DFT results

Compound & Symmetry & System & Functional & Remark & Result & lab value \\
\hline
In3PAsSb & P3m1 & (11-20) surface, 6.6 Å film & PBE+D3 & - & CBM depth below vacuum 4.24 eV & - \\
rhombohedral Bi(10-11) surface & - & 11.3 Å thick layer & PBE & doubtful & density of states N(E) averaged over approximately E_F ± 0.2 eV 0.183 states/eV per atom & - \\
Hf₃SSe₅ & Cm & neutral Se-site vacancy (site 2 of 5), 27-atom supercell, referenced to the pure elements & r2SCAN+D3(BJ) & - & formation energy 4.05 eV & - \\
PdTe₂(10-10) surface & P-3m1 & 7.1 Å thick layer & r2SCAN & - & calculated band gap 0.00 eV & bulk PdTe2 (C6, P-3m1): band gap 0 eV (a metal, no gap) \\
BiSc₃Se₂Te₃S & - & neutral Te-site vacancy (next to 3 Sc) in a sheet, 20-site supercell & PBE & - & z_max − z_min of the atomic positions 6.927 Å; average outward displacement of the defect's nearest neighbors 0.271 Å; largest displacement of a host atom 0.286 Å & - \\
Au & Fm-3m & (111) surface, 9.3 Å film & LDA & - & ⟨d_NN⟩ 2.860 Å; separation of the film's two opposite outermost atomic planes 7.041 Å; shortest interatomic contact 2.854 Å & - \\
BiSbSeTe₂ & R3m & isolated sheet, 1 monolayer & HSE06 & - & calculated minimum vertical band gap 1.329 eV & - \\
rhombohedral Sb₂Se₃ & - & neutral Se antisite on the Sb site, in the selenium-rich limit, using a cell of 35 atoms & SevenNet-l3i5 (machine-learned potential) & doubtful: it includes the strain energy of another functional's geometry & formation energy 0.50 eV & - \\